Calculated properties

crystal  space group  system  functional  remark  result
Sc$_{4}$Au$_{3}$Ge(10$\bar{1}$0) surface  R$\bar{3}$m  5.5 Å film  LDA  doubtful: it includes the strain energy of another functional's geometry  surface energy γ 1.59 J/m²
GaAl5N5P  R3  C substituting for N (site 2 of 3), 1 in 10  r2SCAN  -  cell parameter a 5.622 Å; length of lattice vector c 15.86 Å; average distance from the dopant site to its 4 nearest neighbors 1.957 Å; lattice volume change on a per-atom basis 1.131 %
ZrPtPdIn(110) surface  F$\bar{4}$3m  4.6 Å film  mBEEF  -  work function 4.19 eV
TiMnRhCo  F$\bar{4}$3m  -  PBEsol  -  density of states within about 0.2 eV of the Fermi energy 0.450 states/eV per atom; mean Fermi speed 2.965 10⁵ m/s; spin polarization near E$_{F}$ 18.16 %; largest on-site spin moment 3.289 Bohr magnetons